Calculated properties

Task: estimate the r2SCAN result for ScTiAg₂ [#51] (on the lattice of ScTiPt2).
Answer: density of states within about 0.2 eV of the Fermi level 0.808 states/eV per atom

Task: estimate the r2SCAN+rVV10 result for CoSi [#71] (+3.38% shear strain between [010] and [001]).
Answer: density of states within about 0.2 eV of the Fermi level 0.519 states/eV per atom, mean Fermi velocity 3.052 10⁵ m/s, energy relative to the unstrained cell 5.952 meV/atom and shear stress 4.952 GPa

Q: What does PBEsol give for Co3Ga2Ge [Cmmm]?
A: The density of states within about 0.2 eV of the Fermi level is 0.486 states/eV per atom, the spin polarisation near the Fermi level is 37.29 % and the largest spin moment on one atom is 0.536 μB.

Task: estimate the HSE06 result for CoNiPd [#44].
Answer: density of states within about 0.2 eV of the Fermi level 0.316 states/eV per atom, spin polarisation near the Fermi level -29.52 % and largest spin moment on one atom 2.377 μB

Q: What does PBEsol give for Mg3Ca [Pm-3m]?
A: The density of states within about 0.2 eV of the Fermi level is 0.622 states/eV per atom, the mean Fermi velocity is 7.196 10⁵ m/s, the Drude plasma energy (mean over directions) is 6.285 eV and the resistivity times mean free path, ρλ (mean over directions) is 10.09 10⁻¹⁶ Ω m².

Q: What does PBEsol give for Mo₄C₃ [#160]?
A: The density of states within about 0.2 eV of the Fermi level is 0.537 states/eV per atom, the shear modulus (Hill average) is 131.2 GPa, the Young's modulus (Hill average) is 346.6 GPa, the elastic constant C11 is 516.0 GPa, the elastic constant C12 is 193.2 GPa and the elastic constant C13 is 241.9 GPa.

Q: What does LDA give for Nb6C3N [R3]?
A: The density of states within about 0.2 eV of the Fermi level is 0.543 states/eV per atom.

Q: What does HSE12s give for GaY₂Ag [#225] (on the lattice of MgY2Ag)?
A: The density of states within about 0.2 eV of the Fermi level is 0.491 states/eV per atom and the mean Fermi velocity is 4.444 10⁵ m/s.